DFT results

According to r2SCAN, Ta4Nb4MnFe (space group Cmmm) (+2.4% uniaxial strain along [010], other dimensions held) (remark: doubtful) has a strain energy per atom of 9.210 meV atom⁻¹.
According to PBEsol, PdPtNb₂ (space group #139) (constrained to the Nb₂PtNi lattice) has a density of states N(E) averaged over approximately EF ± 0.2 eV of 0.624 states/eV per atom, an average Fermi velocity of 5.886 10⁵ m/s, a ħω_p (directional average) of 6.934 eV, a basal-plane Drude plasma energy ħω_p of 7.035 eV, a c-axis Drude plasma frequency of 6.728 eV and a direction-averaged ρλ of 7.643 10⁻¹⁶ Ω m².
According to r²SCAN+rVV10, Al₃PtTa₂ (space group #194) has an E_form of -0.69 eV/atom.
According to MACE-MPA-0 (machine-learned potential), Rh₂RuTa (space group #123) has an E_form of -0.47 eV/atom.
At the r²SCAN+rVV10 level, Co₄V₄SiGe₃ (space group #215) (external pressure of 8 GPa) shows a computed minimum direct band gap of 1.242 eV.
According to rev-vdW-DF2, Ta₂BaO₆ (space group #123) (remark: doubtful: it includes the strain energy of another functional's geometry) has an E_form of -3.18 eV/atom.
According to DD-r²SCANH+SOC, CsO (space group Cmce) has a computed minimum direct band gap of 4.828 eV.
At the PET-OMAD-S (machine-learned potential) level, Pb₃GeS₃Se (space group #47) (remark: without LO-TO splitting) shows a maximum zone-center phonon frequency (no LO-TO splitting) of 197 cm^-1.
According to PET-OMat-S (machine-learned potential), NiGe (space group #221) has a frequency of the highest optical mode at Γ in the computed cell of 191.1 cm^-1.
At the PBEsol level, Ca₂Li₂Br₃Cl₃ (space group #1) shows a low-frequency dielectric constant of 8.7.
At the PET-OMat-S (machine-learned potential) level, AlGaInN₃ (space group #156) (-3% biaxial strain parallel to (112̄0)) shows an average lattice thermal conductivity at room temperature of 64.44 W m-1 K-1, a κL (⊥ c, 300 K) of 76.85 W m-1 K-1, a lattice contribution to the c-axis thermal conductivity at room temperature of 39.62 W m-1 K-1 and an isotropic average of the lattice thermal conductivity tensor at room temperature in the absence of isotopic disorder of 66.17 W m-1 K-1.
According to PBEsol, In₄AuNi (space group #123) has a ρλ along the c-axis of 11.74 10⁻¹⁶ Ω m².
According to r2SCAN, LaLuSeS (space group Cm) has a computed band-gap energy of 0.00 eV.
Measurements on unstrained MgBi2O6 (trirutile, P42/mnm) find a band gap of 1.61 eV. According to HSE06, MgBi2O6 (space group P42/mnm) (+3% uniaxial strain along [001]) has a computed band-gap energy of 0.84 eV.
According to PET-OMAD-S (machine-learned potential), Al4As3Bi (space group Amm2) has a Hill-averaged shear modulus GH of 29.45 GPa, a modulus of elasticity (Hill average) of 75.67 GPa, a Poisson's ratio (Voigt–Reuss–Hill average) of 0.285, an aggregate compressional wave velocity VP of 4.657 km s⁻¹, a vt (polycrystal) of 2.555 km s⁻¹ and a Debye temperature from elastic constants of 290.3 K.
According to PBEsol, AlInAsP (space group #17) (remark: without LO-TO splitting) has a maximum zone-center phonon frequency (no LO-TO splitting) of 392 cm^-1.